Formula & System & Functional & Work function [eV] \\
\hline
orthorhombic nickel germanide(210) surface & non-spin-polarized & DFT-r2SCAN & 5.0 \\